DFT results

Compound; Symmetry; System; Method; Remark; Result
Ti3HfCN3; Pm-3m; neutral N vacancy, 32-atom cell; r2SCAN+SOC; -; mean density of states in a window of roughly ±0.4 eV centred on E_F 0.366 states/eV per atom
ordered Hg0.5Zn0.5Se0.75Te0.25; P-4m2; neutral antisite Se on the Te sublattice (Se_{Te}), 32 atoms per supercell, pure elements as reference; hybrid DFT (HSE06); doubtful: it includes the strain energy of another functional's geometry; ΔE_f -0.25 eV
La-Ir-Ga compound LaIrGa3; I4mm; (100) surface plane, 6.4-Å-thick slab; SCAN+rVV10; doubtful: it includes the strain energy of another functional's geometry; surface energy γ 1.46 J/m2
Pd-Ni-Zn compound PdNiZn5; P4/mmm; neutral Zn self-interstitial (Zn_{i}), 28 atoms per supercell, pure elements as reference; DFT (PBEsol); -; ΔE_f -0.65 eV
lead cadmium telluride Pb2CdTe3; Immm; (001) surface plane, 6.6-Å-thick slab; SCAN+rVV10; doubtful: it includes the strain energy of another functional's geometry; surface energy γ 0.60 J/m2
TaMo3; C2/m; (100) surface, 4.7 Å film; hybrid DFT (HSE06); -; mean density of states in a window of roughly ±0.2 eV centred on E_F 0.852 states/eV per atom
Al5InAs6; P31m; -; PET-OMat-S (machine-learned potential); -; "speed of sound (shear waves, polycrystal) 3.041 km s⁻¹; θ_D from the mean sound velocity 346.9 K"
titanium vanadium silicide Ti7VSi8; Pmmm; Ge-on-Si substitution (Ge_{Si}) (next to 4 Si, 7 Ti and 1 V), 1 in every 16 substituted; optPBE-vdW; -; mean density of states in a window of roughly ±0.4 eV centred on E_F 0.647 states/eV per atom
Pt2PdAl; P4/mbm; Co substituting for Pt, 1 in 16; DFT (PBEsol); -; energy of substitution 0.72 eV
Pr2Fe2O3Se2; I4/mmm; -; DFT (PBEsol); -; total magnetic moment per atom 1.19 μB per atom
Zr-Ni-Ir compound Zr2Ni3Ir; R-3m; -; mBEEF; -; mean density of states in a window of roughly ±0.4 eV centred on E_F 0.854 states/eV per atom
ScHfRuCo; F-43m; Ni substituting for Co, 1 in 8; DFT (r2SCAN); doubtful: the cells may be in different spin or electronic states, so their differences needn't come from the stated change; "cell parameter a 6.366 angstrom; mean dopant-site bond length (CN = 8) 2.771 angstrom; ΔV/V (per-atom volumes) 1.458 %"
Mg-Sc-Ir compound MgSc2Ir; Fm-3m; (110) surface plane, 7.0-Å-thick slab; DFT (PBEsol); -; vacuum work function 3.98 eV
La2AsSe; I4_1/amd; Sn-on-As substitution (Sn_{As}), 1 in every 8 substituted; DFT (r2SCAN); -; mean density of states in a window of roughly ±0.4 eV centred on E_F 0.388 states/eV per atom
sodium uranium oxide Na2UO4; Pbam; (100) surface plane, 5.7-Å-thick slab; r2SCAN+D3(BJ); -; ionisation energy 5.75 eV
In2AlAs2Sb; I-4m2; Se substituting for As, 1 in 10; hybrid DFT (HSE06); -; "computed maximum gap around the Fermi energy 0.490 eV; computed HOMO-LUMO gap 0.000 eV"